HISS predicts that the (100) surface of HgGeSe (Pmn21) (9.7 Å film) has an ionization potential (IP) of 5.02 eV.
r2SCAN+rVV10 predicts that the Na₄UO₅(001) surface (I4/m) (film 9.2 angstroms in thickness) has an ionization potential (IP) of 4.27 eV.